First-principles data

Task: estimate the r²SCAN molecular dynamics result for the recoil ejection of H2O from the surface of α-cristobalite SiO2(101) with 4.9 single silanols per nm², then modified (added HCl: 1.2 per nm²) (kick along the outward normal to the group H2O as a whole, which has 1 O-Si bond to the surface and whose O lies 1.40 Å below the highest atom, 1.63 nm² cell at 0 K, one trajectory after a recoil of 7.274 eV) (remark: may be off, as the trajectory didn't conserve energy well).
Answer: greatest force pulling the H2O back 5.59 eV/Å, rise of the H2O at the greatest force 0.44 Å, angle of its flight from the normal (as the H2O comes clear) 45 degrees, kinetic energy of its lateral motion (as the H2O comes clear) 0.42 eV, kinetic energy of its rotation and vibration (as the H2O comes clear) 0.08 eV and kinetic energy of the slab (as the H2O comes clear) 1.06 eV

Task: estimate the r²SCAN+rVV10 result for an N-Si2 dangling bond near the polar GaN/Si3N4 interfaces (2.7 Å into the amorphous Si3N4 from interface 1, the Ga face, (0001), of GaN against Si3N4, total charge 0, reaction: N-H + H′2 → N-H′ + HH′) (remark: one path at one site in one model; only one step of a longer route, starting from an intermediate; not checked against measurements).
Answer: forward barrier 1.26 eV and reaction energy (final less initial state) 0.00 eV

Q: What does DFT-HSE06 give for an H atom in an interstitial position near the boundary between orthorhombic HfO2(100) and amorphous SiO2 (o-HfO2, d = 4.0 Å from interface 2, coordinated by 1 O for q = +1 and by 3 Hf for q = -1) (remark: one site in one model; this method missed its lab check; includes rebonding)?
A: The mass-weighted displacement ΔQ between the charge states (+1/-1) is 8.4 amu^½ Å.

Q: What does rev-vdW-DF2 give for CF2C(O)CHC(CF3)O on η2-CuAl(001) with mixed Al/Cu termination (cell axes ordered b < c < a) (remark: this method missed its lab check; some starts fell apart, so it may be short-lived)?
A: The formation energy (against H2O(g), CH4(g), HF(g) and H2(g)) is 6.74 eV.

Task: estimate the HSEsol result for Ge on the Al site neighboring Mg on the Al site in wurtzite aluminium nitride (ground-state configuration in each charge state) (remark: not checked against measurements).
Answer: lowest principal value of the elastic dipole (positive if it expands the crystal) (charge +1, Fermi level at the valence band top) 5.5 eV, middle principal value of the elastic dipole (positive if it expands the crystal) (charge +1, Fermi level at the valence band top) 5.8 eV and highest principal value of the elastic dipole (positive if it expands the crystal) (charge +1, Fermi level at the valence band top) 10.4 eV

Task: estimate the r²SCAN-D4/SMD//B3LYP-D4 result for the TaO(OH)2-OTaO(OH)2 + H2C2O4 Ta-O bond-cleavage step in water, on a cluster model of Ta2O5 (3 added explicit waters, c(etchant) = 1 mol/L, via initial addition of the new group to the metal) (remark: this method missed its lab check; the metal has fewer neighbors than in many solids, so may react far more easily than its film; the metal may hold too few waters; ωB97M-V's barriers on metals are below measured ones; forms with a further bridge, which can be much lower, were left out).
Answer: Gibbs energy barrier at 25 °C (largest rise from the reactants or any minimum reached first) 62.2 kJ/mol and log10 of the Eyring rate per bond in s⁻¹ (25 °C, 1 mol/L of etchant) 1.9

Q: What does r²SCAN ΔSCF on r²SCAN+rVV10 geometries give for a surface O atom (bonded to 2 Hf, and to Si of the adsorbate; level with the adsorbate-free surface's top heavy atom) beside intact adsorbed SiH4 on clean (-111) face of HfO2 in the monoclinic phase (θ = 0.76 nm⁻²) (remark: its lab check passed, but had no case like this; at best metastable, as a reacted form is lower)?
A: The core-level O 1s binding energy (from the vacuum level of the adsorbate-free surface, calibrated to one measured line) is 535.37 eV, the core-level O 1s binding-energy shift (relative to the substrate's own line) is -0.12 eV, the initial-state part of the O 1s shift (relative to the substrate's own line) is -0.55 eV and the final-state (screening) part of the O 1s shift (relative to the substrate's own line) is 0.43 eV.

Q: What does LDA on r²SCAN+rVV10 geometries give for a free-standing (001) film of 6 cation layers cut from polar orthorhombic (Pca21) ZrO2 (polar axis c, 1×2 cell, with 2 × (OH⁻ added on the positive face and H⁺ added on the negative face), doped with 1 Al for Zr and 1 F for O per 53 Å² cell, dopants in the outermost cation layer at the polarization's positive face) (remark: the same calculation in r2SCAN+rVV10 missed its lab check; includes a rearrangement of a face with the dopants in the middle)?
A: The segregation energy from the film's middle (negative if favorable) is -0.925 eV per Al.

Q: What does DFT (LDA) give for (La, Ta)-codoped t-HfO2 (P42/nmc) with dopants on 6.25% and 6.25% of cation sites, respectively (-2% biaxial strain relative to the polar phase's (001) plane, lowest-energy orientation for this phase, one Hf28La2Ta2O64 SQS cell) (remark: the same calculation in r2SCAN+rVV10 missed its lab check; the tetragonal cell is distorted, and is tetragonal only on average)?
A: The energy relative to the polar Pca21 film is 22.9 meV per formula unit.

Q: What does harmonic transition-state theory on rev-vdW-DF2 give for the reaction Rh(EtCp)(cod)* → Rh(cyclo[C(CHCH3)CHCHCHCH])(cod)* + H* on Rh(111) (cod: 1,5-cyclooctadiene) (remark: this method missed its lab check on barriers; an adsorbate's ring lies on the surface, and has nearly left its metal)?
A: The log10 of the backward rate constant in s⁻¹ (300 °C, per site at unit coverages) is -5.6.

Task: estimate the ωB97M-V/SMD//B3LYP-D4 with no outer waters result for the aqueous-phase ligand substitution step [TiO(C6H4O2)(OH)2]²⁻ + C6H6O2 ⇄ [Ti(C6H4O2)2(OH)2]²⁻ + H2O (ligand, in any protonation state: catecholate) (remark: not checked against measurements, and ωB97M-V/SMD's mean absolute error on binding constants is 9.3 log units).
Answer: log10 of the equilibrium constant at 25 °C 9.2 and standard Gibbs energy of reaction at 25 °C -52.5 kJ/mol

Task: estimate the DFT-r2SCAN result for Rh solute at the Cu(111)∥bcc-Ta(110) CSL interface (most stable site, solute coverage 1 per 0.78 nm², surface-cell ratio 14:10, rotation angle 10.2°, Ta strain 3.1% and -2.7%) (remark: an idealized interface, with no sites tried inside the Ta).
Answer: shortest Rh-Ta distance from the solute 2.52 Å, shortest Rh-Cu distance from the solute 2.54 Å, Bader charge of the Rh solute -0.79 e and Voronoi volume of the Rh solute 13.6 Å³